First-principles data

amorphous GaF₃ (a-GaF₃), reaction Ga(NH3)* + NH3(g) → Ga(NH3)2* at a top Ga atom (originally bonded to 5 F), 1.39 nm^2 surface supercell
functional: HSE06-D3(BJ)//r2SCAN+rVV10
remark: not checked against measurements; one site of one small amorphous model
reaction energy of the ligand's uptake: -1.63 eV

clean hexagonal La₂O₃(0001) surface, reaction La(tfac)* + Htfac(g) → La(tfac)2* + H* (on O) (tfac = trifluoroacetylacetonate) at a top La atom (originally bonded to 6 O), 1.20 nm^2 surface supercell
functional: HSE06-D3(BJ)//r2SCAN+rVV10
remark: not checked against measurements; crowded by its periodic images
reaction energy of the ligand's uptake: -2.63 eV

CaF₂ surface with (111) orientation, reaction Ca* + F* + HCOOH(g) → Ca(HCOO)* + HF(g) at a top Ca atom (originally bonded to 7 F), 1.52 nm^2 surface supercell
functional: RPBE//r2SCAN+rVV10
remark: not checked against measurements
reaction energy of the ligand's uptake: 0.43 eV

(010) surface of YF₃ with one extra YF₃ unit, reaction Y(CH3)2* + F* + Al(CH3)3(g) → Y(CH3)3* + AlF(CH3)2(g) at the added Y atom (originally bonded to 6 F), 1.66 nm^2 surface supercell
functional: r2SCAN+rVV10
remark: not checked against measurements
reaction energy of the ligand's uptake: 1.09 eV

CuCl(110), reaction Cu* + Cl* + Htfac(g) → Cu(tfac)* + HCl(g) (tfac = trifluoroacetylacetonate) at a top Cu atom (originally bonded to 3 Cl), 1.60 nm² cell
functional: ωB97M-V//r2SCAN+rVV10
remark: not checked against measurements; the whole slab distorted, so it may not be the real surface
reaction energy of the ligand's uptake: 0.70 eV

β-ZrF₄(100) slab, reaction Zr(tfac)3* + F* + Htfac(g) → Zr(tfac)4* + HF(g) (tfac = trifluoroacetylacetonate) at a top Zr atom (originally bonded to 6 F), 1.54 nm^2 surface supercell
functional: RPBE//r2SCAN+rVV10
remark: not checked against measurements; a state may be metastable; crowded by its periodic images
reaction energy of the ligand's uptake: 1.57 eV

fluorinated bixbyite In₂O₃(111), F areal density 3.4 × 10¹⁴ cm⁻², reaction In* + F* + iPrOH(g) → In(OiPr)* + HF(g) at a top In atom (originally bonded to 3 O and 3 F), 1.78 nm^2 surface supercell
functional: r2SCAN+rVV10
remark: not checked against measurements
reaction energy of the ligand's uptake: -0.19 eV

six-coordinate site of α-AlF₃(011̄2), reaction Al(NMe2)* + F* + Ga(NMe2)3(g) → Al(NMe2)2* + GaF(NMe2)2(g) at a top Al atom (originally bonded to 6 F), 1.92 nm^2 surface supercell
functional: HSE06-D3(BJ)//r2SCAN+rVV10
remark: not checked against measurements; a state may be metastable
reaction energy of the ligand's uptake: 0.65 eV

clean bixbyite Y₂O₃(111), reaction YCl3* + THF(g) → YCl3(THF)* at a top Y atom (originally bonded to 5 O), 1.94 nm^2 surface supercell
functional: HSE06-D3(BJ)//r2SCAN+rVV10
remark: not checked against measurements; a state may be metastable
reaction energy of the ligand's uptake: -0.35 eV

amorphous SiO₂ with a free OH coverage of 1.4 per nm², reaction Si(SCH3)* + CH3SH(g) → Si(SCH3)2* + H* (on O) at a top Si atom (originally bonded to 4 O), 1.45 nm^2 surface supercell
functional: HSE06-D3(BJ)//r2SCAN+rVV10
remark: not checked against measurements; a state may be metastable; another Si also takes a fifth neighbour, which the equation doesn't show; one patch of a glass that a learned potential made; the site is in a strained three-membered ring; the surface is metastable, as it has a lower form
reaction energy of the ligand's uptake: -0.32 eV

Fe(110) slab with an adatom, reaction FeCl2* + CO(g) → FeCl2(CO)* at the added Fe atom (originally bonded to 4 Fe), 1.44 nm^2 surface supercell
functional: rev-vdW-DF2//r2SCAN+rVV10
remark: not checked against measurements; a ligand lies nearer to the terrace than to the adatom; a state may be metastable
reaction energy of the ligand's uptake: -2.29 eV

Ni(111) with an adatom, reaction Ni* + Hhfac(g) → Ni(hfac)* + 0.5 H2(g) at the added Ni atom (originally bonded to 3 Ni), 1.30 nm² cell
functional: RPBE//r2SCAN+rVV10
remark: not checked against measurements
reaction energy of the ligand's uptake: 0.70 eV

SnF₄ surface with (001) orientation, reaction Sn* + THF(g) → Sn(THF)* at a top Sn atom (originally bonded to 6 F), 1.65 nm^2 surface supercell
functional: RPBE//r2SCAN+rVV10
remark: not checked against measurements
reaction energy of the ligand's uptake: -0.77 eV

β-ZrF₄(100) slab, reaction Zr* + PEt3(g) → Zr(PEt3)* at a top Zr atom (originally bonded to 6 F), 1.54 nm^2 surface supercell
functional: HSE06-D3(BJ)//r2SCAN+rVV10
remark: not checked against measurements
reaction energy of the ligand's uptake: -1.89 eV

CuBr(110), reaction Cu(NH3)* + NH3(g) → Cu(NH3)2* at a top Cu atom (originally bonded to 3 Br), 1.78 nm² cell
functional: rev-vdW-DF2//r2SCAN+rVV10
remark: not checked against measurements; a state is an ion pair, not a neutral adsorbed molecule; the whole slab distorted, so it may not be the real surface
reaction energy of the ligand's uptake: -0.84 eV

fluorinated α-Al2O3(0001), with 10.2 F per nm², reaction Al* + F* + CH3SH(g) → Al(SCH3)* + HF(g) at a top Al atom (originally bonded to 3 F and 3 O), in a rebuilt form of the surface, 1.37 nm² cell
functional: r2SCAN+rVV10
remark: not checked against measurements; the surface has many rebuilt forms, and lower ones may exist
reaction energy of the ligand's uptake: 0.01 eV

unpassivated CoO(100) surface, reaction CoCl2(CO)* + CO(g) → CoCl2(CO)2* at a top Co atom (originally bonded to 5 O), 1.42 nm^2 surface supercell
functional: r2SCAN+rVV10
remark: not checked against measurements; a state is an ion pair, not a neutral adsorbed molecule; a state may be metastable; another spin state is close in energy; its electronic state is in doubt
reaction energy of the ligand's uptake: -0.82 eV

SrF2(111), reaction Sr(NH2)* + F* + NH3(g) → Sr(NH2)2* + HF(g) at a top Sr atom (originally bonded to 7 F), 1.29 nm² cell
functional: r2SCAN+rVV10
remark: not checked against measurements
reaction energy of the ligand's uptake: 2.02 eV

fivefold-coordinated site on ScF₃(100), reaction Sc(acnac)2* + F* + Hacnac(g) → Sc(acnac)3* + HF(g) (acnac = 4-iminopent-2-en-2-olate) at a top Sc atom (originally bonded to 5 F), 1.62 nm^2 surface supercell
functional: rev-vdW-DF2//r2SCAN+rVV10
remark: not checked against measurements; a state may be metastable; crowded by its periodic images; includes a rearrangement of the surface
reaction energy of the ligand's uptake: 0.77 eV

LiF surface with (100) orientation, reaction Li* + F* + Hacnac(g) → Li(acnac)* + HF(g) (acnac = 4-iminopent-2-en-2-olate) at a top Li atom (originally bonded to 5 F), 1.18 nm^2 surface supercell
functional: ωB97M-V//r2SCAN+rVV10
remark: not checked against measurements
reaction energy of the ligand's uptake: 1.36 eV

fluorinated monoclinic ZrO2(-111), with 18.0 F per nm², reaction Zr* + F* + HCOOH(g) → Zr(HCOO)* + HF(g) at a top Zr atom (originally bonded to 6 F; already out on the surface, 6.4 Å from its lattice site), in a rebuilt form of the surface, 1.33 nm² cell
functional: r2SCAN+rVV10
remark: not checked against measurements; includes a rearrangement of the surface; the surface has many rebuilt forms, and lower ones may exist; the surface is metastable, as it has a lower form
reaction energy of the ligand's uptake: -0.46 eV